* CoSi (P213), (110) surface, B20 structure, 15.5 Å slab, relaxed in the 1×1 cell, cut between atomic planes 0.39 Å apart, with Si outermost on both sides, for the outermost Si atom: r²SCAN (remark: r2SCAN probably overstates the clean faces' magnetism) outward relaxation relative to the bulk-terminated position -0.03 angstrom, in-plane shift Δr∥ from the bulk lattice site 0.17 angstrom, Bader charge 0.28 e, closest Si-Co contact 2.299 angstrom, local magnetic moment 0.02 μ_B
* SiO2 (P3121), (01-11) surface, α-quartz structure, 16.7 Å slab, relaxed in the 1×1 cell, cut between atomic planes 0.94 Å apart, with O outermost on both sides, for the O atom 1.22 Å below the outermost atom: r²SCAN (remark: the slab may have begun to change phase, so it may depend on the thickness; the clean faces are a reconstruction, which may need heat to form; may depend on the slab's thickness; the indices depend on the axes' setting, which may be turned 180° about c from the usual one) outward relaxation relative to the bulk-terminated position 0.35 angstrom, in-plane shift Δr∥ from the bulk lattice site 0.28 angstrom, Bader charge -1.63 e, closest O-Si contact 1.613 angstrom
* TiGe₂(001) surface (No. 70), C54 structure, axes b < a < c, 17.5 Å slab, relaxed in the 1×1 cell, cut between atomic planes 2.19 Å apart, with Ti and Ge outermost on both sides, for the Ti atom 2.36 Å below the outermost atom: r²SCAN (remark: the slab may have begun to change phase, so it may depend on the thickness) outward relaxation relative to the bulk-terminated position -0.04 angstrom, in-plane shift Δr∥ from the bulk lattice site 0.00 angstrom, Bader charge 1.24 e, closest Ti-Ge contact 2.598 angstrom
* Ir (No. 225), kink in the [11̄0]-oriented step on the (110) surface, unreconstructed, from the vicinal (10 11 -2) surface with kinks 10.8 Å apart and terraces 10.1 Å wide, for the Ir atom with 10 neighbours within 3.25 Å: PBEsol displacement Δz from the ideal bulk site along the outward normal of the vicinal surface 0.02 angstrom, mean signed deviation of bond lengths from their bulk values -0.5 %, centre of the occupied d band (εd − EF) -3.43 eV
* W (Im-3m), step along [0-11] (that of faces tilted towards (100)) on the (211) surface, unreconstructed, one layer high, from the vicinal (311) surface with terraces 7.3 Å wide, for the W atom with 7 neighbours within 3.28 Å: PBEsol displacement Δz from the ideal bulk site along the outward normal of the vicinal surface -0.21 angstrom, mean signed deviation of bond lengths from their bulk values -3.4 %, centre of the occupied d band (εd − EF) -2.10 eV
* MgAl2O4 (Fd-3m), (311) surface, spinel structure, 14.6 Å slab, relaxed in the 1×1 cell, a cut that shares one atomic plane's atoms between the two sides, with O outermost on both sides, on one of the slab's two faces, for the O atom 0.47 Å below the outermost atom: r²SCAN (remark: may depend on the slab's thickness) outward relaxation relative to the bulk-terminated position -0.03 angstrom, in-plane shift Δr∥ from the bulk lattice site 0.05 angstrom, Bader charge -1.66 e, closest O-Al contact 1.866 angstrom
* Co (No. 225), [010]-oriented step edge on the (100) face, unreconstructed, one layer high, from the vicinal (501) surface with terraces 8.7 Å wide, for the Co atom with 9 neighbours within 2.94 Å: PBEsol displacement Δz from the ideal bulk site along the outward normal of the vicinal surface 0.02 angstrom, mean signed deviation of bond lengths from their bulk values -0.4 %, centre of the occupied d band (εd − EF) -2.09 eV, local magnetic moment 1.75 μ_B
* BP(100) surface (No. 216), 18.1 Å slab, relaxed in the 1×1 cell, cut between atomic planes 1.13 Å apart, with P outermost on one side and B on the other, on the side cut with P outermost, for the B atom 1.12 Å below the outermost atom: r²SCAN (remark: may depend on the slab's thickness) outward relaxation relative to the bulk-terminated position -0.01 angstrom, in-plane shift Δr∥ from the bulk lattice site 0.00 angstrom, Bader charge 0.54 e, closest B-P contact 1.96 angstrom
* Rh (Fm-3m), step along [001] on the (110) surface, unreconstructed, one layer high, from the vicinal (320) surface with terraces 6.7 Å wide, for the Rh atom with 7 neighbours within 3.20 Å: PBEsol displacement Δz from the ideal bulk site along the outward normal of the vicinal surface -0.12 angstrom, mean signed deviation of bond lengths from their bulk values -2.2 %, centre of the occupied d band (εd − EF) -2.41 eV
* Pt (No. 225), open ledge with line direction [112̄] on the (111)-oriented surface, unreconstructed, one layer high, from the vicinal (243) surface with terraces 8.3 Å wide, for the Pt atom with 10 neighbours within 3.32 Å: PBEsol displacement Δz from the ideal bulk site along the outward normal of the vicinal surface 0.19 angstrom, mean signed deviation of bond lengths from their bulk values 0.5 %, centre of the occupied d band (εd − EF) -2.91 eV
* NiSi2, open step along [11-2] on the (111) surface, fluorite structure, unreconstructed, terrace ending in a whole Si-Ni-Si layer, one layer high, from the vicinal (375) surface with terraces 9.5 Å wide, lowest-energy edge termination in PBEsol at midway chemical potentials, whose least coordinated atom is Si with 5 neighbours, with 1 more Si atom per period than the crystal and its terraces would have, mean over the Si atoms with 6 neighbours within 2.80 Å: PBEsol displacement Δz from the ideal bulk site along the outward normal of the vicinal surface -0.12 angstrom, mean signed deviation of bond lengths from their bulk values -1.9 %
* TiN (No. 225), open-type step running in the [112̄] direction on the (111) facet with titanium termination, unreconstructed, one layer high, from the vicinal (153) surface with terraces 4.5 Å wide, second lowest-energy edge termination in PBEsol at midway chemical potentials, whose least coordinated atom is Ti with 2 neighbours, stoichiometric, for the Ti atom with 4 neighbours within 2.53 Å: PBEsol displacement Δz from the ideal bulk site along the outward normal of the vicinal surface -0.10 angstrom, mean signed deviation of bond lengths from their bulk values -2.0 %, centre of the occupied d band (εd − EF) -2.86 eV
* Ti(101̄1) surface (No. 194), 15.6 Å slab, relaxed in the 1×1 cell, cut between atomic planes 1.86 Å apart, for the outermost Ti atom: r²SCAN (remark: in r2SCAN the structure is unstable, or nearly so, even before it's strained; r2SCAN probably overstates the clean faces' magnetism) outward relaxation relative to the bulk-terminated position -0.10 angstrom, in-plane shift Δr∥ from the bulk lattice site 0.12 angstrom, nearest-neighbour Ti-Ti distance 2.789 angstrom, local magnetic moment 0.94 μ_B